Computed values

Formula, Space group, System, Functional, Remark, Maximum zone-center phonon frequency (no LO-TO splitting) [1/cm]
Cd7S2Se3Te2, R3m, -, PET-MAD-S 1.6+D3(BJ) (machine-learned potential), without LO-TO splitting, 285
GaSbNP, P3m1, -, HSE06, without LO-TO splitting, 596
La4Ti2MgZnN2, I4/mmm, -, PBEsol, without LO-TO splitting, 610
ordered Sn0.3Si0.7, #44, -, PET-MAD-S 1.6 (machine-learned potential), without LO-TO splitting, 477
BaPtZn, P63/mmc, "+2% uniaxial strain along [11-20], other dimensions held", PET-OMat-S (machine-learned potential), without LO-TO splitting, 155
In6PSb5, #21, pressure: 1 GPa, PBEsol, without LO-TO splitting, 293
HfNi4Si4Ta, #65, pressure: 20 GPa, HSE06, without LO-TO splitting, 614
Al6CuRh, #225, -, PET-OMAD-S (machine-learned potential), without LO-TO splitting, 403
strontium diiodide, #166, -, optB88-vdW, without LO-TO splitting, 142
TaNi, P21/m, -, PBEsol, without LO-TO splitting, 240
C54 titanium disilicide, -, -, HSE06, without LO-TO splitting, 448
Ba2LaNbO6, #87, "+1.6% strain along the [100] axis, no transverse cell relaxation", r2SCAN, without LO-TO splitting, 758
HfMg4O8Si, #216, -, PET-OMat-S (machine-learned potential), without LO-TO splitting, 818
AlNiRuZr, #216, -, HSE06, without LO-TO splitting, 284
Ta2WNi, P4/mmm, -, MACE-MPA-0 (machine-learned potential), without LO-TO splitting, 158
AlCMo2, #166, -, PET-OMat-S (machine-learned potential), without LO-TO splitting, 610
NiPt, #166, "(11-20) biaxial strain, ε = +0.5%", SevenNet-l3i5 (machine-learned potential), without LO-TO splitting, 261
TiAl2, Cmmm, -, r2SCAN, without LO-TO splitting, 362
AlGaNP, #1, -, r2SCAN, without LO-TO splitting, 674
Cs4CuKO2Se, #123, -, r2SCAN+D4, without LO-TO splitting, 621
Bi2ClO4Sm, #123, -, PET-OMat-S (machine-learned potential), without LO-TO splitting, 511
Sn4CGe3, P-4m2, -, HSE12, without LO-TO splitting, 463
NiAgBi4, P4/mmm, -, HSE06, without LO-TO splitting, 109
ordered In0.25Al0.75Sb, #25, -0.8% strain applied along the [100] axis, r2SCAN, without LO-TO splitting, 332
Heusler InMgPd2, -, lattice parameters set to TiPd2In values, PET-OMat-S (machine-learned potential), without LO-TO splitting, 243
AsS2Te, #1, -, PET-OMat-S+D3(BJ) (machine-learned potential), without LO-TO splitting, 348
CaPd3B, P4mm, +1.5% shear strain between [001] and [110], PBEsol, without LO-TO splitting, 531
Sc2ZnZr3, #123, -, r2SCAN, without LO-TO splitting, 182
ZrTaSnS6, P3m1, on the lattice of ZrTaSnSe6, rVV10, without LO-TO splitting, 321
RbO2F2, C2/m, -, HSE06, without LO-TO splitting, 1783
CdMg3S2Te3Zn, #8, "(001) biaxial strain, ε = -0.8%", PBEsol, without LO-TO splitting, 347
Cu2PS4, #121, "(001) biaxial strain, ε = +1.2%", r2SCAN, without LO-TO splitting, 521